Calculated properties

r2SCAN meta-GGA run on TaV2W2Si10 (I4/mmm) finished: shear modulus of elasticity = 177 GPa, E = 414 GPa
r2SCAN meta-GGA run on orthorhombic LiCu2O2 (Pnma, No. 62) finished: mass density = 5.51 g/cm3, decomposition energy ΔE_d (compound minus competing phases) = -15 meV atom⁻¹, cohesive energy (E_coh) = 4.11 eV/atom